Crystal & Symmetry & System & Functional & Remark & Result \\
\hline
aluminum telluride AlTe & #12 & - & rev-vdW-DF2 & - & calculated energy band gap 1.43 eV \\
LaPd5 intermetallic & #216 & - & hybrid DFT (HSE06) & - & E_f -0.65 eV/atom \\
gallium aluminum arsenide GaAl5As6 & #25 & -1.2% isotropic strain within the (001) plane & DFT (PBEsol) & - & atomic volume 22.6 Å³ per atom \\
sodium silver thallium sulfide Na2AgTl3S6 & #12 & +0.75% isotropic strain within the (001) plane & vdW-DF-C09 & - & calculated energy band gap 0.22 eV \\
zirconium sulfide ZrS & #129 & under biaxial strain of +3% in the (110) plane, other dimensions fixed & LAK & - & density of states N(E) averaged over approximately E_F ± 0.2 eV 0.668 states/eV per atom; mean Fermi velocity ⟨v_F⟩ 4.349 10⁵ m/s; strain energy per atom 22.76 meV atom⁻¹; average in-plane stress (tensile positive) 5.916 GPa \\
Fe7Mn3PdNi3 intermetallic & #99 & - & DFT (r2SCAN) & doubtful & bulk modulus K 151 GPa \\
V3Mo4 & I4/mmm & -0.75% biaxial strain in the (110) plane & DFT (r2SCAN) & - & perpendicular strain ε_⊥ along the (110) normal 0.854 % \\
SrLuAgSSe2 & Cmcm & - & DFT (r2SCAN) & - & average electron effective mass 0.56 mₑ \\
FeCaSrGeO6 & #129 & - & DFT (PBEsol) & doubtful & electron spin polarization in an energy window around E_F -50.25 %; largest single-site spin moment (m_max) 2.865 μB \\
La3Pt3InGaSn & Pm & -3% biaxial strain in the (100) plane & hybrid DFT (HSE06) & - & density of states N(E) averaged over approximately E_F ± 0.2 eV 0.496 states/eV per atom; strain energy per atom 22.81 meV atom⁻¹; average in-plane stress (tensile positive) -5.370 GPa \\
C22Br14 & C2/m & - & r2SCAN+rVV10 & - & calculated E_g^dir 2.176 eV \\
PbSnO3 & Fd-3m & - & DFT (LDA) & - & density of states N(E) averaged over approximately E_F ± 0.4 eV 0.564 states/eV per atom \\
Ta2MoWCo8 intermetallic & #115 & - & AM05 & doubtful: it includes the strain energy of another functional's geometry & E_f -0.13 eV/atom \\
lanthanum chromium selenide LaCr4Se8 & #166 & non-spin-polarized & WC & - & density of states N(E) averaged over approximately E_F ± 0.4 eV 1.581 states/eV per atom \\
ScHfFeGe2 & C2/m & - & hybrid DFT (HSE06) & - & E_f -0.42 eV/atom \\
Ta2MnRu3 & P4/mmm & - & AM05+SOC & - & net spin moment 0.73 Bohr magnetons per atom \\
Ta7Co intermetallic & #200 & - & vdW-DF-cx & - & density of states N(E) averaged over approximately E_F ± 0.2 eV 1.003 states/eV per atom \\
Nb2Co5NiAl4 intermetallic & #139 & - & WC & - & density of states N(E) averaged over approximately E_F ± 0.4 eV 0.584 states/eV per atom \\
molybdenum chromium germanide MoCr2Ge & #40 & - & vdW-DF2 & - & density of states N(E) averaged over approximately E_F ± 0.2 eV 0.723 states/eV per atom \\
Li6PO5I & #216 & +1% isotropic strain within the (001) plane & MACE-MPA-0 (machine-learned potential) & - & strain energy per atom 0.870 meV atom⁻¹; average in-plane stress (tensile positive) 1.142 GPa \\
In5N3As2 & #139 & - & MS-B86bl & - & spectral reflectance at 589 nm 42.89 %; n(589 nm) 3.119; absorption index k at 589 nm 2.209; n(193 nm) 1.419; absorption index k at 193 nm 1.933 \\
Bi2AsSe2 & #12 & - & r2SCAN+D3(BJ) & - & ρ 7.796 g/cm^3; average nearest-neighbor distance ⟨d_NN⟩ 2.660 Å; unit-cell edge length a 11.11 Å; unit cell dimension b 4.137 Å; c 13.07 Å; conventional-cell β 112.7 deg \\
magnesium tin zinc oxide MgSnZn2O4 & #44 & - & rev-vdW-DF2 & - & unit-cell edge length a 5.595 Å; unit cell dimension b 5.596 Å; c 8.443 Å; ρ 4.244 g/cm^3; average nearest-neighbor distance ⟨d_NN⟩ 2.036 Å \\
GdSc2ZnN & P4/mmm & at 10 GPa & hybrid DFT (HSE06) & - & calculated energy band gap 0.00 eV \\